DFT results

| Formula | System | Method | Remark | Result |
|---|---|---|---|---|
| C dangling bond (backed by three Si) with added NH2 near the interface of SiO2 on the polar faces of 4H-SiC | interface 2 (SiO2 on the carbon face, (000-1), of 4H-SiC), 0.9 Å into the 4H-SiC | r2SCAN | one site in one model; the site was built around H, so may be tight; a lower structure may be missing; not checked against measurements | binding energy (positive if bound) relative to a free NH2 radical (charge 0 before and after) 2.74 eV; binding energy (positive if bound) relative to a free NH2 radical (Fermi level at the VBM of 4H-SiC) 3.06 eV; binding energy (positive if bound) relative to a free NH2 radical (Fermi level at mid-gap of 4H-SiC) 2.74 eV; binding energy (positive if bound) relative to a free NH2 radical (Fermi level at the CBM of 4H-SiC) 1.59 eV |
| Si dangling bond (backed by three Si) with added NH2 near the interface of HfO2 on Si(001) | 0.6 Å inside the Si from interface 1, where its top (001) surface meets HfO2 | HISS | one site in one model; the site was built around H, so may be tight; a lower structure may be missing; the passivant also bonds to other atoms; not checked against measurements | binding energy (positive if bound) relative to a free NH2 radical (charge 0 before and after) 3.27 eV; binding energy (positive if bound) relative to a free NH2 radical (Fermi level at mid-gap of Si) 3.27 eV; binding energy (positive if bound) relative to a free NH2 radical (Fermi level at the CBM of Si) 3.05 eV |
| Si dangling bond (backed by one Ge, one O and one Si) with added NH2 near the interface of HfO2/SiO2 on Si0.75Ge0.25(001) strained to Si | interface 1 (upper (001) face of Si0.75Ge0.25 under SiO2), 0.6 Å into Si0.75Ge0.25 | HSE06 | one site in one model; the site was built around H, so may be tight; a lower structure may be missing; not checked against measurements | binding energy (positive if bound) relative to a free NH2 radical (charge 0 before and after) 3.86 eV; binding energy (positive if bound) relative to a free NH2 radical (Fermi level at the VBM of Si0.75Ge0.25) 3.59 eV; binding energy (positive if bound) relative to a free NH2 radical (Fermi level at mid-gap of Si0.75Ge0.25) 3.86 eV; binding energy (positive if bound) relative to a free NH2 radical (Fermi level at the CBM of Si0.75Ge0.25) 3.86 eV |